DFT-PBEsol gives the band of the rock of CH3 bonded to Mo and Si (the 2nd highest in wavenumber of 3 such; 2 modes per cell) at the reacting site after the step SiMe3(NMe2) → SiMe3* + NMe2* on Mo(110) (clean) (lateral cell size 1.1 nm²) (remark: such values missed their lab check in r2SCAN+rVV10; the product may have lower forms) a harmonic freq. (intensity-weighted avg.) of 728 cm-1.

r2SCAN+rVV10 predicts that the reaction O-GeH3* + NH3 → O-GeH2(NH2)* + H2 (co-reactant's ligand exchange; following O-H* + Ge2H6 → O-GeH3* + GeH4; the grafted Ge is bonded to one O of the surface; GeH3 = germyl) on α-cristobalite SiO₂(101) with a single-silanol surface concentration of 4.9 × 10¹⁴ cm⁻² (periodic cell with a 1.63 nm² cross section) has a transition-state ν_imag (lower bound) of 834 cm-1.

detailed balance with unit sticking on r2SCAN+rVV10//rev-vdW-DF2 gives Al(Me-amd)(CH3)2 adsorbed on Al/Ir-terminated IrAl(110) (Me-amd: N,N'-dimethylacetamidinate) (remark: the same calculation in rev-vdW-DF2 missed its lab check on binding energies) a log10 of the rate constant for desorption in s⁻¹ at 200 °C of -1.8 and a log10 of the rate constant for desorption in s⁻¹ at 300 °C of 2.1.

rev-vdW-DF2 predicts that CH₂C(N)NC on Al/Ru-terminated RuAl(110) (remark: this method missed its lab check) has a ΔEf (vs. CH₄(g), NH₃(g), H₂(g)) of 4.10 eV.

harmonic transition-state theory on optB88-vdW//rev-vdW-DF2 gives the dissociation of adsorbed Al(CH₃)F₂ into adsorbed Al(CH₃)F and F on Pt(111) (remark: the same calculation in rev-vdW-DF2 missed its lab check on barriers; a bond is so stretched that an adsorbate may be little more than its pieces) a log₁₀ of the forward rate constant kf (s⁻¹) at 200 °C of -3.3, a log₁₀ of the forward rate constant kf (s⁻¹) at 300 °C of -0.4, a log₁₀ of the forward rate constant kf (s⁻¹) at 400 °C of 1.6 and a 300 °C reverse rate constant per site at unit coverages, log10(k/s⁻¹) of 13.1.

ωB97M-V//ωB97X-D3(BJ) predicts that the gas-phase reaction of copper N,N'-dimethylacetamidinate, Cu(Me-amd), with atomic hydrogen to form Cu(CH₃NC(CH₃)NCH₂) and H₂ (Me-amd: N,N'-dimethylacetamidinate) has an Eckart tunneling correction factor for the highest transition state at 100 °C of 1, an Eckart tunneling correction factor for the highest transition state at 200 °C of 1, an Eckart tunneling correction factor for the highest transition state at 300 °C of 1 and an Eckart tunneling correction factor for the highest transition state at 400 °C of 1.

PBEsol on HSE06 geometries predicts that interstitial Ir in α-Al2O3 in R-3c (charge 0, spin 1/2, about C1 symmetry, nucleus: O with 3 Al at 1.81 to 1.98 Å and 1 Ir at 2.05 Å, 2.05 Å from the atom with the most spin) (remark: this charge is never the stable one) has an isotropic ¹⁷O HFCC of -24.8 MHz, a ¹⁷O dipolar hyperfine coupling T (A∥ = a_iso + 2T) of -10.8 MHz, an oxygen-17 quadrupole coupling constant (QCC) of 2.75 MHz and a ∫(ρ↑ − ρ↓) dV over the atom's Voronoi cell of 0.072 electrons.

r2SCAN+rVV10//rev-vdW-DF2 predicts that SiH₃OCH(CH₃)₂* → CH₃CH(CH₃)O* + SiH₃* on Si/Ti-terminated Ti₅Si₃(0001) (remark: not checked against measurements; run without spin, with rev-vdW-DF2's change with spin added; the program warned about an electronic state) has an energy change of the surface reaction, each species adsorbed on its own of -1.31 eV.